| Compound | Space group | Functional | Calculated band gap [eV] | measured |
|---|---|---|---|---|
| hafnium tungstate | C2 | r2SCANh | 4.22 | - |
| Ba3CdGa2Si3 | P-62m | r2SCAN | 0.00 | - |
| GeSbSe2I | C2/m | HSE06 | 0.83 | - |
| KAuTe | Pmma | HSE06 | 1.35 | - |
| KNa2Zn3Sb3 | P-6m2 | HSEsol | 0.81 | - |
| aluminum nitride | - | HSE06 | 5.60 | band gap = 6.2 eV (adamantine, 300 K) |
| CaAl3GeS5 | P-3m1 | r2SCAN | 0.81 | - |
| lithium perrhenate | P1 | PBE | 4.11 | - |
| UIrZn | P-62m | r2SCAN | 0.00 | - |
| lithium barium phosphate | P31c | HSE06 | 6.37 | - |
| defect chalcopyrite HgGa2Te4 | I-4 | HSEsol | 1.51 | - |
| TaNF | P-6m2 | r2SCAN | 0.00 | - |
| ScCo3B2 | P6/mmm | r2SCAN | 0.00 | - |
| Ag2CdO2 | P41212 | r2SCAN | 0.36 | - |
| BaZnS2 | P3121 | G0W0 with spin-orbit coupling | 4.33 | - |
| RbBS3 | P21/c | DD-RSH-CAM with spin-orbit coupling | 4.66 | - |